{"formula": "PtRh₂", "sg": "#71", "xc": "vdW-DF", "volume per atom [Å^3/atom]": 15.3}
{"formula": "SiH₃Br", "sg": "#36", "case": "at 1 GPa", "xc": "rVV10", "volume per atom [Å^3/atom]": 15.5}
{"formula": "ordered AlSb₀.₇₅P₀.₂₅", "sg": "#215", "xc": "r2SCAN", "volume per atom [Å^3/atom]": 27.0}
{"formula": "ordered WSe₀.₂₅S₀.₇₅Te", "sg": "#6", "xc": "r2SCAN+rVV10", "volume per atom [Å^3/atom]": 22.1}